Cu in #225, ordered alloy with La substituting for 1 of 16 Cu atoms, Cu₁₅La, no net charge, symmetry Im-3m, stretched along [110], other stresses zero | r²SCAN | ΔV/V_0 at 1% tensile strain: 0.1 % | ΔV/V_0 at 2.5% tensile strain: 0.3 % | ΔV/V_0 at 3.8% tensile strain: 0.5 % | ΔV/V_0 at 4.4% tensile strain: 0.5 % | ΔV/V_0 at 5% tensile strain: 0.5 % | ΔV/V_0 at 5.6% tensile strain: 0.6 %
Ru in Fm-3m, in biaxial tension in (111), equal strains in the plane, free along its normal | r²SCAN (remark: run without spin, though a magnetic state lies lower at the highest stress; past the first instability in r2SCAN) | change in volume when biaxially strained by 4%: 6.3 % | change in volume when biaxially strained by 6%: 9.4 % | change in volume when biaxially strained by 8%: 12.4 % | change in volume when biaxially strained by 10%: 15.4 % | change in volume when biaxially strained by 12%: 18.2 % | change in volume when biaxially strained by 14%: 20.5 %